Calculated properties

- rhodium silicide [Pnma], palladium impurity atoms dissolved, rich limits set by the pure elements or spontaneous vacancies, ignoring other compounds: r²SCAN (remark: not checked against measurements) equilibrium E_a for interstitial diffusion from the ground-state site, Rh-rich 2.96 eV, equilibrium E_a for interstitial diffusion from the ground-state site, Si-rich 4.65 eV
- dititanium nitride [P4₂/mnm], niobium impurity atoms dissolved, rich limits set by the pure elements or spontaneous vacancies, ignoring other compounds: optB86b-vdW on r²SCAN geometries (remark: not checked against measurements) equilibrium E_a for interstitial diffusion from the ground-state site, Ti-rich 5.59 eV, equilibrium E_a for interstitial diffusion from the ground-state site, N-rich 7.76 eV